Simulation summary

Task: estimate the r2SCAN+rVV10 result for the band of the bend of OH bonded to Si (mixed with the motion of the slab's own bonds; the lower in wavenumber of 2 such; one mode per cell) at the reacting site before the step O-H* + O-MoCl4* → (O)2MoCl3* + HCl (earlier: MoCl5 binds at O-H and loses Cl as HCl) on amorphous SiO2 with 4.1 OH per nm² (1.5 nm² cell) (remark: one small patch, and a learned potential made the glass; less sure, as it couples to atoms that were held).
Answer: weight of the assigned motion in the band 49 %